When Li2Ba2SbBi (space group P-6m2) (+1.5% shear strain between [0001] and [11-20]) is calculated with DFT-HSE06, the calculated lowest direct band-gap energy E_dir is 1.316 eV, the harmonic mean of the directional hole effective masses is 0.215 mₑ, the ΔE vs. the undeformed cell is 0.603 meV atom⁻¹ and the tangential stress is 0.384 GPa.
We ran DFT-HSE06 on BaBiCuS3 (space group Cmcm) and found that its calculated lowest direct band-gap energy E_dir is 2.426 eV.
We ran DFT-HSE06 on Ta4Ir5P5 (space group I-4) (at 2 GPa) and found that its calculated lowest direct band-gap energy E_dir is 1.779 eV and its harmonic mean of the directional hole effective masses is 1.947 mₑ.
We ran HSE06+D3 on Cl (space group Fmmm) and found that its calculated lowest direct band-gap energy E_dir is 3.472 eV.